| formula | space group | system | method | remark | result |
|---|---|---|---|---|---|
| SrAg$_2$Te$_2$(11$\bar{2}$0) | P$\bar{3}$m1, no. 164 | thickness t = 11.6 Å | SevenNet-l3i5 (machine-learned potential) | - | surface energy σ 0.3 J/m² |
| Ti4Ru5Al | P4/mmm | Hf substituting for Ti (14-fold site), 25% Hf | r2SCAN meta-GGA | - | mean density of states in a window of roughly ±0.4 eV centred on E$_F$ 0.262 states/eV per atom |
| Rb$_2$TeO$_2$F$_4$ | I4/m, no. 87 | neutral fluorine vacancy, supercell of 36 atoms | MS0 | - | total spin moment m$_s$ of the cell 1 μ_B; maximum site-projected spin moment 0.293 μ_B |
| Ba2LaRuO6 | P-1 | neutral V_O center (site 3 of 3), 30-atom supercell | DFT (PBEsol) | not the ground state | total spin moment m$_s$ of the cell 7 μ_B; maximum site-projected spin moment 1.443 μ_B |
| Mg$_2$Tl(10$\bar{1}$0) | P$\bar{6}$2m, no. 189 | thickness t = 7.0 Å | HSEsol | - | calculated band-gap energy 0.0 eV |
| In$_7$Te | Fm$\bar{3}$m, no. 225 | neutral indium-on-tellurium antisite, supercell of 32 atoms, under tellurium-rich conditions | DFT (PBEsol) | - | energy of formation 0.2 eV |
| TbTiSi | P4/nmm, no. 129 | - | r2SCAN meta-GGA | doubtful: it includes the strain energy of another functional's geometry | ΔH$_f$ -0.8 eV/atom |
| MgRh$_3$In$_2$(10$\bar{1}$0) | P$\bar{3}$m1, no. 164 | thickness t = 7.7 Å | PET-OMat-S (machine-learned potential) | - | surface energy σ 1.6 J/m² |
| La2ZnPtO6 | P21/c | (010) surface, 8.6 Å film | r2SCAN meta-GGA | - | IP 5.3 eV |
| Y$_4$CSn$_2$(100) | I4/mmm, no. 139 | thickness t = 7.1 Å | r2SCAN meta-GGA | - | calculated band-gap energy 0.0 eV |
| Cs$_2$Mn$_3$Te$_4$ | Ibam, no. 72 | neutral manganese vacancy (site 2 of 2), vs. pure elements, 36 atoms/cell | r2SCAN meta-GGA | not the ground state | energy of formation 2.0 eV |
| yttrium zirconate (Y$_2$Zr$_2$O$_7$) | C2/m, no. 12 | - | PBEsol+SOC | - | calculated band-gap energy 4.4 eV |